{"compound": "Pb4Zr2Sb2O13", "space_group": "Imm2", "method": "DFT (r2SCAN)", "longest O bond length in the first coordination shell [Å]": 2.330}
{"compound": "orthorhombic SnGe2SiO8", "space_group": "No. 47", "system": "-1.5% (001) biaxial strain", "method": "DFT (PBE)", "longest O bond length in the first coordination shell [Å]": 1.967, "relative change in the (001) interplanar spacing [%]": 0.366}